Computed values

PBEsol on HSE06 geometries run on AlN (aluminum nitride), pair made of a substitutional lithium impurity at the aluminum site and a substitutional silicon impurity at the aluminum site, charge 0, spin 1/2, about C1 symmetry, nucleus: Al with 4 N at 1.86 to 1.92 Å, 1.88 Å from the atom with the most spin (remark: the isotropic part lacks core polarization) finished: ²⁷Al isotropic hyperfine coupling constant = -20.2 MHz, axial part b of the aluminum-27 hyperfine interaction (A∥ = A_iso + 2b) = 0.93 MHz